Q: What does r2SCAN+rVV10 give for an antiparallel bilayer of WSi2N4 in AbBcBbA AcCbCcA stacking (sites lettered from the bottom, anions in capitals) (remark: not checked against measurements)?
A: The energy relative to AbBcBbA BaAcAaB stacking is 81.57 meV per unit cell and the vertical distance between the nearest atomic planes of adjacent layers is 3.479 Å.